compound & symmetry & functional & result \\
\hline
YSc$_2$Cu$_4$Si$_4$ & No. 71 & r2SCAN & elastic stiffness C11 237 GPa; elastic stiffness C12 78.5 GPa; elastic stiffness C13 56.2 GPa; elastic stiffness C22 229 GPa; elastic stiffness C23 63.6 GPa; elastic stiffness C33 248 GPa \\
C$_{24}$H$_{28}$B$_2$CaN$_{16}$O$_2$ & No. 2 & r²SCAN+rVV10 & elastic stiffness C11 16.3 GPa; elastic stiffness C12 9.7 GPa; elastic stiffness C13 11.4 GPa; elastic stiffness C22 24.9 GPa; elastic stiffness C23 12.9 GPa; elastic stiffness C33 26.9 GPa \\
La$_3$Ag$_3$In$_8$ & No. 71 & r2SCAN & elastic stiffness C44 46.0 GPa; elastic stiffness C55 32.3 GPa; elastic stiffness C66 49.0 GPa \\
MgMnTiS$_4$ & No. 74 & r2SCAN & elastic stiffness C11 120 GPa; elastic stiffness C12 39.8 GPa; elastic stiffness C13 58.6 GPa; elastic stiffness C22 113 GPa; elastic stiffness C23 67.4 GPa; elastic stiffness C33 96.3 GPa \\
Mn(AsF$_6$)$_2$ & No. 122 & r²SCAN+U & elastic stiffness C11 40.1 GPa; elastic stiffness C12 8.6 GPa; elastic stiffness C13 9.2 GPa; elastic stiffness C33 45.0 GPa; elastic stiffness C44 8.2 GPa; elastic stiffness C66 0.8 GPa \\
CaLaRh$_2$In$_4$ & No. 38 & r2SCAN & elastic stiffness C44 18.8 GPa; elastic stiffness C55 40.2 GPa; elastic stiffness C66 60.8 GPa \\
Mn2HfWO8 & Cmmm & r²SCAN+U & elastic stiffness C44 63.6 GPa; elastic stiffness C55 83.0 GPa; elastic stiffness C66 27.4 GPa \\
Rb$_4$CdV$_5$O$_{15}$Cl & No. 75 & r2SCAN & elastic stiffness C16 1.2 GPa \\
C$_7$H$_3$Cl$_2$N & No. 12 & r²SCAN+rVV10 & elastic stiffness C46 -4.2 GPa \\
Ti6CuAl5 & Cmmm & r2SCAN & elastic stiffness C11 170 GPa; elastic stiffness C12 107 GPa; elastic stiffness C13 71.6 GPa; elastic stiffness C22 163 GPa; elastic stiffness C23 75.3 GPa; elastic stiffness C33 210 GPa \\
Co$_2$AlO$_4$ & No. 74 & r²SCAN+U & elastic stiffness C44 122 GPa; elastic stiffness C55 126 GPa; elastic stiffness C66 61.9 GPa \\
CuC$_3$N$_3$H$_4$Br & No. 2 & r²SCAN+rVV10 & elastic stiffness C44 11.5 GPa; elastic stiffness C55 27.9 GPa; elastic stiffness C66 9.0 GPa; elastic stiffness C14 4.1 GPa; elastic stiffness C15 29.4 GPa; elastic stiffness C16 2.8 GPa \\